{"compound": "rutile tin(IV) oxide", "space_group": "P4_2/mnm", "system": "Y-for-Sn substitution (YSn), charge -1", "method": "r2SCAN", "distance from Y to O (the 2 nearest O) [Å]": 2.18, "stretching force constant between Y and O (the 2 nearest O) [eV/Å²]": 6.7, "distance from Y to O (the 3rd to 6th nearest O) [Å]": 2.22, "stretching force constant between Y and O (the 3rd to 6th nearest O) [eV/Å²]": 5.7}
{"compound": "zinc monoxide (ZnO)", "system": "Y-for-Zn substitution (YZn), charge +1", "method": "r2SCAN", "distance from Y to O (the 3 nearest O) [Å]": 2.13, "stretching force constant between Y and O (the 3 nearest O) [eV/Å²]": 10.4, "distance from Y to O (the 4th nearest O) [Å]": 2.16, "stretching force constant between Y and O (the 4th nearest O) [eV/Å²]": 8.8}
{"compound": "IGZO (ZnInGaO4)", "space_group": "R3m", "system": "Y-for-In substitution (YIn), ordered model, neutral", "method": "PBEsol", "remark": "its small supercell probably lowers the symmetry", "distance from Y to O (the 3 nearest O) [Å]": 2.24, "stretching force constant between Y and O (the 3 nearest O) [eV/Å²]": 4.5, "distance from Y to O (the 4th to 6th nearest O) [Å]": 2.29, "stretching force constant between Y and O (the 4th to 6th nearest O) [eV/Å²]": 3.0}
{"compound": "monoclinic hafnium dioxide", "system": "Y-for-Hf substitution (YHf), charge -1", "method": "r2SCAN", "distance from Y to O (the 2 nearest O) [Å]": 2.16, "stretching force constant between Y and O (the 2 nearest O) [eV/Å²]": 6.5, "distance from Y to O (the 3rd nearest O) [Å]": 2.23, "stretching force constant between Y and O (the 3rd nearest O) [eV/Å²]": 4.8, "distance from Y to O (the 4th nearest O) [Å]": 2.27, "stretching force constant between Y and O (the 4th nearest O) [eV/Å²]": 3.4}